[binary-encounter-Bethe (BEB) theory on G0W0 levels//ωB97X-D3(BJ)] gaseous RhCp(PH3), name: (cyclopentadienyl)(phosphine)rhodium (remark: not checked against measurements; a ground state's spin is unsure): ⟨σ_ion v⟩ for Maxwellian electrons at kT_e = 2 eV = 2.2e-15 m³/s, ⟨σ_ion v⟩ for Maxwellian electrons at kT_e = 3 eV = 1.1e-14 m³/s, ⟨σ_ion v⟩ for Maxwellian electrons at kT_e = 5 eV = 5.2e-14 m³/s, ⟨σ_ion v⟩ for Maxwellian electrons at kT_e = 10 eV = 2.2e-13 m³/s
[binary-encounter-Bethe (BEB) theory on G0W0 levels//ωB97X-D3(BJ)] gaseous Al2Me6, name: trimethylaluminium dimer (remark: not checked against measurements): ⟨σ_ion v⟩ for Maxwellian electrons at kT_e = 2 eV = 6.1e-16 m³/s, ⟨σ_ion v⟩ for Maxwellian electrons at kT_e = 3 eV = 5.3e-15 m³/s, ⟨σ_ion v⟩ for Maxwellian electrons at kT_e = 5 eV = 3.6e-14 m³/s, ⟨σ_ion v⟩ for Maxwellian electrons at kT_e = 10 eV = 1.9e-13 m³/s
[binary-encounter-Bethe (BEB) theory on G0W0 levels//ωB97X-D3(BJ)] gaseous AlCl2(NMe3), name: dichloro(trimethylamine)aluminium (remark: not checked against measurements): ⟨σ_ion v⟩ for Maxwellian electrons at kT_e = 2 eV = 9e-16 m³/s, ⟨σ_ion v⟩ for Maxwellian electrons at kT_e = 3 eV = 5.8e-15 m³/s, ⟨σ_ion v⟩ for Maxwellian electrons at kT_e = 5 eV = 3.3e-14 m³/s, ⟨σ_ion v⟩ for Maxwellian electrons at kT_e = 10 eV = 1.6e-13 m³/s
[binary-encounter-Bethe (BEB) theory on Hartree-Fock orbitals with an ωB97M-V threshold] gaseous Y(NCO)3, name: tris(isocyanato)yttrium (remark: not checked against measurements): ⟨σ_ion v⟩ for Maxwellian electrons at kT_e = 2 eV = 1.8e-16 m³/s, ⟨σ_ion v⟩ for Maxwellian electrons at kT_e = 3 eV = 1.8e-15 m³/s, ⟨σ_ion v⟩ for Maxwellian electrons at kT_e = 5 eV = 1.4e-14 m³/s, ⟨σ_ion v⟩ for Maxwellian electrons at kT_e = 10 eV = 8.4e-14 m³/s
[binary-encounter-Bethe (BEB) theory on G0W0 levels//ωB97X-D3(BJ)] gaseous SeO3, name: selenium trioxide (remark: not checked against measurements): ⟨σ_ion v⟩ for Maxwellian electrons at kT_e = 2 eV = 4.4e-17 m³/s, ⟨σ_ion v⟩ for Maxwellian electrons at kT_e = 3 eV = 5.9e-16 m³/s, ⟨σ_ion v⟩ for Maxwellian electrons at kT_e = 5 eV = 5.6e-15 m³/s, ⟨σ_ion v⟩ for Maxwellian electrons at kT_e = 10 eV = 3.8e-14 m³/s
[binary-encounter-Bethe (BEB) theory on G0W0 levels//ωB97X-D3(BJ)] gaseous In(acac)3, name: tris(acetylacetonato)indium (remark: not checked against measurements): ⟨σ_ion v⟩ for Maxwellian electrons at kT_e = 2 eV = 1.5e-15 m³/s, ⟨σ_ion v⟩ for Maxwellian electrons at kT_e = 3 eV = 1.1e-14 m³/s, ⟨σ_ion v⟩ for Maxwellian electrons at kT_e = 5 eV = 6.7e-14 m³/s, ⟨σ_ion v⟩ for Maxwellian electrons at kT_e = 10 eV = 3.5e-13 m³/s
[binary-encounter-Bethe (BEB) theory on G0W0 levels//ωB97X-D3(BJ)] gaseous NbHEt4, name: tetraethylhydridoniobium (remark: not checked against measurements): ⟨σ_ion v⟩ for Maxwellian electrons at kT_e = 2 eV = 1.3e-15 m³/s, ⟨σ_ion v⟩ for Maxwellian electrons at kT_e = 3 eV = 8.9e-15 m³/s, ⟨σ_ion v⟩ for Maxwellian electrons at kT_e = 5 eV = 5.2e-14 m³/s, ⟨σ_ion v⟩ for Maxwellian electrons at kT_e = 10 eV = 2.5e-13 m³/s
[binary-encounter-Bethe (BEB) theory on G0W0 levels//ωB97X-D3(BJ)] gaseous MoBr, name: molybdenum monobromide (remark: not checked against measurements): ⟨σ_ion v⟩ for Maxwellian electrons at kT_e = 2 eV = 1e-15 m³/s, ⟨σ_ion v⟩ for Maxwellian electrons at kT_e = 3 eV = 6e-15 m³/s, ⟨σ_ion v⟩ for Maxwellian electrons at kT_e = 5 eV = 2.9e-14 m³/s, ⟨σ_ion v⟩ for Maxwellian electrons at kT_e = 10 eV = 1.1e-13 m³/s